CHCO* dissociation into CH* and CO* on Ru(0001) by optB88-vdW//rev-vdW-DF2 (remark: the same calculation in rev-vdW-DF2 missed its lab check) -> activation barrier from the adsorbed reactant 0.34 eV
the reaction CH3* → CH2* + H* on Al/Co-terminated CoAl(110) by optB88-vdW//rev-vdW-DF2 (remark: the same calculation in rev-vdW-DF2 missed its lab check) -> activation barrier from the adsorbed reactant 0.43 eV
the reaction Mo(C2H5)F4* → MoF4* + C2H5* on Mo(110) by optB88-vdW//rev-vdW-DF2 (remark: the same calculation in rev-vdW-DF2 missed its lab check; DFT didn't follow the whole path) -> activation barrier from the adsorbed reactant 0.19 eV
the reaction SiH2Br* → SiHBr* + H* on Mo/Si-terminated tetragonal MoSi2(110) by rev-vdW-DF2 (remark: this method missed its lab check; a lower path, on which other bonds change too, may exist; further bonds break past the saddle) -> activation barrier from the adsorbed reactant 0.49 eV
loss of Cl from Al(N(CH₃)₂)2Cl* to form Al(N(CH₃)₂)2* + Cl* on the RhAl(110) facet with a mixed aluminum–rhodium top layer by rev-vdW-DF2 (remark: this method missed its lab check) -> activation barrier from the adsorbed reactant 0.52 eV, energy of the transition state relative to the gas-phase reactant -2.23 eV
reaction Sc(Me-amd)* → Sc(CH3NC(CH3)NCH2)* + H* on Al/Sc-terminated Al3Sc(111), Me-amd: N,N'-dimethylacetamidinate by RPBE//rev-vdW-DF2 -> activation barrier from the adsorbed reactant 1.22 eV
reaction C6H6* → cyclo[CCHCHCHCHCH]* + H* on Al-terminated Al3Ti(110) by rev-vdW-DF2 (remark: this method missed its lab check) -> activation barrier from the adsorbed reactant 1.43 eV, energy of the transition state relative to the gas-phase reactant 0.92 eV
the reaction Rh(acac)3* → Rh(acac)2* + acac* on Si-terminated MnP-type RhSi(011) (axes b < a < c) precovered with 2.5 N(CH3)2 per nm², 1.58 nm² cell, acac: acetylacetonate by rev-vdW-DF2 (remark: this method missed its lab check on clean surfaces' barriers; a lower path may have been missed) -> activation barrier from the adsorbed reactant 1.23 eV
CH₂C(O)CHN(CH₂)CH₂O* dissociation into CH₂NCHC(CH₂)O* and HCHO* on Cu(111) by rev-vdW-DF2 (remark: this method missed its lab check) -> activation barrier from the adsorbed reactant 0.93 eV
transformation of surface-bound Ti(NH)F₃ into surface-bound Ti(HF)NF₂ on the nitrogen/titanium-terminated (100) face of TiN by optB88-vdW//rev-vdW-DF2 (remark: the same calculation in rev-vdW-DF2 missed its lab check) -> activation barrier from the adsorbed reactant 2.50 eV
breakdown of CH₂C already adsorbed on rhodium (211) into CH₂* and adsorbed C by optB88-vdW//rev-vdW-DF2 (remark: the same calculation in rev-vdW-DF2 missed its lab check) -> activation barrier from the adsorbed reactant 1.37 eV
reaction Ir(C2H4)2(acac)* → Ir(CH3C(O)CC(CH3)O)(C2H4)2* + H* on Ir(111), acac: acetylacetonate by rev-vdW-DF2 (remark: this method missed its lab check; it probably has a faster way to split) -> activation barrier from the adsorbed reactant 0.67 eV, energy of the transition state relative to the gas-phase reactant -1.81 eV
reaction Ni(dmap)* → Ni* + dmap* on Ni-terminated δ-Ni2Si(100) (axes b < a < c), dmap: 1-dimethylamino-2-propoxide by rev-vdW-DF2 (remark: this method missed its lab check) -> activation barrier from the adsorbed reactant 1.29 eV
the reaction CNH2* → CNH* + H* on Si-terminated Mo3Si(110) by optB88-vdW//rev-vdW-DF2 (remark: the same calculation in rev-vdW-DF2 missed its lab check) -> activation barrier from the adsorbed reactant 1.14 eV
surface decomposition of HCN* to CH* + N* on the Al termination of RuAl(100) by RPBE//rev-vdW-DF2 -> activation barrier from the adsorbed reactant 1.70 eV, energy of the transition state relative to the gas-phase reactant 0.90 eV
reaction Pt(cyclo[CCHCHCHCH])* → Pt* + cyclo[CCHCHCHCH]* on Si-terminated PtSi(011) (axes b < a < c) by r2SCAN+rVV10//rev-vdW-DF2 (remark: the same calculation in rev-vdW-DF2 missed its lab check; the saddle has no imaginary mode on a rigid slab) -> activation barrier from the adsorbed reactant 0.94 eV